DFT results

Task: estimate the DD-PBE0 on HSE06 geometries result for the complex formed by a nitrogen substitutional on oxygen and a sodium substitutional on zinc (N(O)–Na(Zn)) in zincite (ZnO) (charge -1, spin 1/2, about C3v symmetry, nucleus: Zn with 4 O at 1.97 to 2.00 Å, 2.89 Å from the atom with the most spin).
Answer: ⁶⁷Zn quadrupolar coupling constant CQ 6.09 MHz and net spin within the atom's Voronoi cell 0.004 electrons